{"formula": "fully OH-capped 4H-SiC(0001) surface, one OH per topmost Si", "case": "ordered monolayer of the aminosilane C15H35NSi (O-H* + R-SiMe2(NMe2) → O-SiMe2R* + HNMe2, R = undecyl), coverage 2.04 molecules nm⁻², 1 per surface cell", "xc": "rev-vdW-DF2", "remark": "this kind of calculation missed its lab check; on the hexagonally stacked one of this polytype's two terraces; such changes were mostly too negative; the uncoated slab has two close forms, which differ in work function", "change in work function on coating (the step in the vacuum level, with no band bending) [eV]": 0.03}
{"formula": "gaseous Ta(iPr-amd)(C5Me5)(NtBu)", "case": "from the crystal with space group P212121, 4 formula units per primitive cell", "xc": "rev-vdW-DF2", "dipole moment [D]": 2.62, "mean Ta-N bond length [Å]": 2.066, "mean Ta-C bond length [Å]": 2.453}
{"formula": "beryllium telluride", "sg": "No. 216", "xc": "r2SCAN meta-GGA", "Bader charge of Be (on the site beside 4 Te) [e]": 1.53, "Bader charge of Te (on the site beside 4 Be) [e]": -1.53}
{"formula": "diamond cubic elemental silicon", "sg": "No. 227", "case": "substitutional Pt dopant neighboring an interstitial C atom, net magnetization 0 μB (q = 0), 1 μB (q = -1), metastable geometry for q = -1", "xc": "r2SCAN meta-GGA", "remark": "the same atoms are lower as another defect; the spin is unsure; such energies were too low in their lab check", "vertical emission energy if radiative (electron capture at charge 0) [eV]": 0.22, "vertical photoionization energy (electron release from charge -1) [eV]": 0.31, "vertical emission energy if radiative (hole capture at charge -1) [eV]": 0.46, "vertical photoionization energy (hole release from charge 0) [eV]": 0.56}